{"formula": "TiNbSnSrO₆", "sg": "F-43m", "xc": "PBE", "cell volume per atom [A^3/atom]": 13}